Simulation summary

| Compound | Symmetry | Case | Theory | Result | experimental value |
|---|---|---|---|---|---|
| Ir2 La2 O12 Rb3 | P-4m2 | - | r²SCAN | theoretical density 5.92 g/cm³; atomisation energy per atom 4.78 eV/atom; D(EF) 0.57 per eV per atom | - |
| Co1 O4 V1 | Fmm2 | - | r²SCAN | theoretical density 4.45 g/cm³; E_hull (compound itself excluded from the hull) 191 meV/atom; atomisation energy per atom 5.26 eV/atom; D(EF) 0.19 per eV per atom | - |
| Mo3 Se3 Tl1 | P6_3/m | - | r2SCAN+rVV10 | theoretical density 7.73 g/cm³; atomisation energy per atom 4.64 eV/atom | - |
| B4 Lu1 Rh4 | P4_2/nmc | - | r²SCAN | theoretical density 10.14 g/cm³; E_hull (compound itself excluded from the hull) 21 meV/atom; atomisation energy per atom 6.27 eV/atom; D(EF) 0.44 per eV per atom | - |
| BaTiF6 | R-3m | - | r2SCAN+rVV10 | theoretical density 4.43 g/cm³; E_hull (compound itself excluded from the hull) -99 meV/atom; atomisation energy per atom 5.57 eV/atom | - |
| TlCoCl3 | P63/mmc | - | r2SCAN+rVV10 | theoretical density 5.22 g/cm³; E_hull (compound itself excluded from the hull) -7 meV/atom; atomisation energy per atom 3.40 eV/atom | - |
| 1T-MnO2 | - | - | r2SCAN+U | theoretical density 4.33 g/cm³; E_hull (compound itself excluded from the hull) 53 meV/atom | MnO2 (phase not stated): density = 5.03 g/cm³ (298 K) |
| CdVF4 | Cmmm | - | r2SCAN+U | theoretical density 4.77 g/cm³; E_hull (compound itself excluded from the hull) 38 meV/atom | - |
| Br1 Eu1 O1 | P4/nmm | - | r2SCAN+rVV10 | theoretical density 6.71 g/cm³; E_hull (compound itself excluded from the hull) -113 meV/atom; atomisation energy per atom 4.99 eV/atom; D(EF) 0.25 per eV per atom | density = 6.67 g/cm³ |
| Br8 Cr1 Li5 | Cmmm | - | r²SCAN | theoretical density 3.73 g/cm³; E_hull (compound itself excluded from the hull) 5 meV/atom; atomisation energy per atom 3.12 eV/atom | - |
| Au1 Cl6 Cs2 Mn1 | I4/mmm | - | r2SCAN+U | theoretical density 4.16 g/cm³; E_hull (compound itself excluded from the hull) 65 meV/atom | - |
| KAsSe2 | Cc | - | r²SCAN | theoretical density 3.49 g/cm³; E_hull (compound itself excluded from the hull) 27 meV/atom; atomisation energy per atom 2.89 eV/atom | - |
| Pt2 Rh1 Sc3 Sn3 | P-62m | - | GGA-PBE | theoretical density 9.35 g/cm³; E_hull (compound itself excluded from the hull) -41 meV/atom; atomisation energy per atom 5.28 eV/atom; D(EF) 0.30 per eV per atom | - |
| B2 F7 Na1 | C2/c | - | GGA-PBE | theoretical density 1.89 g/cm³; E_hull (compound itself excluded from the hull) 1 meV/atom; atomisation energy per atom 5.07 eV/atom | - |
| Al2CO | P-6m2 | - | r²SCAN | theoretical density 3.26 g/cm³; atomisation energy per atom 5.77 eV/atom | Al2CO (wurtzite, P63mc): density = 3.09 g/cm³ (X-ray density) |
| ZnZrF6 | R-3 | no spin | r²SCAN | theoretical density 3.84 g/cm³; atomisation energy per atom 5.04 eV/atom | - |
| F6 Fe1 Ni1 | C2/m | - | r2SCAN+U | theoretical density 3.71 g/cm³ | - |
| Ni9 Ta2 Y1 | R-3m | - | r²SCAN | theoretical density 10.60 g/cm³; E_hull (compound itself excluded from the hull) 79 meV/atom; atomisation energy per atom 5.42 eV/atom; D(EF) 0.72 per eV per atom | - |
| Ni2FeO6 | P-31m | - | r2SCAN+U | theoretical density 4.76 g/cm³ | - |
| CsAgF6 | R-3 | no spin | r²SCAN | theoretical density 4.21 g/cm³; atomisation energy per atom 2.63 eV/atom | - |
| BiThTe2 | P-3m1 | - | r2SCAN+rVV10 | theoretical density 7.38 g/cm³; atomisation energy per atom 4.46 eV/atom; D(EF) 0.228 per eV per atom | - |
| MnNbSbO6 | P-421m | - | r2SCAN+U | theoretical density 5.71 g/cm³; E_hull (compound itself excluded from the hull) 35 meV/atom | - |
| F9 Na3 Sc2 | R32 | - | r²SCAN | theoretical density 2.16 g/cm³; E_hull (compound itself excluded from the hull) 110 meV/atom; atomisation energy per atom 5.00 eV/atom | - |
| MnO(OH) | P1 | - | r2SCAN+U+rVV10 | theoretical density 3.96 g/cm³ | MnO(OH) (manganite (γ), P21/c): density = 4.3 g/cm³ |